DFT results

## DyCoC [P42/mmc]
r2SCAN meta-GGA results
remark: metallic, and in good metals electrons carry most of the heat
ratio of bulk to shear moduli (K/G): 2.05
longitudinal wave speed c_L: 5.18 km/s
v_t: 2.82 km/s
mean sound velocity v_m: 3.14 km/s
characteristic Debye temperature Θ: 378 K
minimum phonon thermal conductivity: 0.98 W/m-K

## BiAuO2 [P21/m]
r2SCAN meta-GGA results
electric field gradient (EFG) V_zz at bismuth nuclei: -36.8 ×10²¹ V/m²
EFG asymmetry parameter η at the Bi site: 0.57
size of the Bi NMR quadrupolar coupling C_Q: 375 MHz
highest NQR transition frequency for Bi: 60.9 MHz

## C18H34MnN4O14 [P-1]
r2SCAN+rVV10 results
fully spin-polarised energy range at the top of the valence band: 1.63 eV
width of the fully spin-polarized energy window above the CBM: 0.00 eV

## Ag2PdRuF8 [P-1]
r2SCAN meta-GGA results
site-averaged Ru spin moment (incl. induced contributions): 2 μB